| formula | symmetry | functional | volume per atom [Å3/atom] |
|---|---|---|---|
| Mg5Ga6O14 (magnesium gallium oxide) | Pmma | r2SCAN | 10.1 |